DFT results

Task: estimate the DFT-HSE06 result for Bi-site Sn in Ba₅Bi₂O₂ (C2/m) (substituted fraction x = 1/8).
Answer: theoretical largest gap near EF 0.762 eV, theoretical E_LUMO − E_HOMO 0.762 eV, net spin magnetic moment per cell 1 μB and maximum site-projected spin moment 0.363 μB

Q: What does DFT-PBEsol give for the (010) surface of IrIn2BiO8 (Cmmm) (3.5 Å film) (remark: not the ground state)?
A: The specific surface energy is 0.7 J m⁻².

Q: What does DFT-r2SCAN give for the (110) CaMgLaAg surface (P4mm) (10.6 Å thick film)?
A: The avg. NN distance rNN is 3.168 Å, the z_max − z_min of the slab's atomic positions is 8.259 Å and the smallest interatomic separation is 3.058 Å.

Task: estimate the DFT-HSE06 result for the (010) MnPt₆Zn₅ surface (Cmmm) (18.1 Å thick film) (remark: not the ground state).
Answer: WF 4.6 eV

Q: What does DFT-HSE06 give for a neutral Ti vacancy defect in MgTiO₃ (P1̄) (30-atom simulation cell, with respect to the elemental phases) (remark: doubtful: it includes the strain energy of another functional's geometry)?
A: The formation energy E_f is 16.4 eV.

Task: estimate the MS1 result for a (100)-oriented film of Ti₂RuSi₂ (around 9 Å in thickness, indices relative to the ordered structure's axes).
Answer: WF 4.3 eV

Task: estimate the vdW-DF-cx result for rock-salt MgSe (Fm-3m).
Answer: hole effective mass (harmonic mean over directions) 0.358 m₀, G_Hill 44.41 GPa, polycrystalline Young's modulus (Hill) 107.3 GPa, c11 124.5 GPa, c12 29.64 GPa and c44 42.43 GPa

Task: estimate the DFT-PBEsol result for a (100)-oriented film of CaMn₂NP (thickness: approx. 7 Å, indexing: ordered cell, substitution: Zn for outermost Mn).
Answer: avg. NN distance rNN 2.001 Å, geometric thickness (center to center of the outermost atoms) 5.999 Å and nearest-neighbor distance between a substituted site and the rest of the film 1.837 Å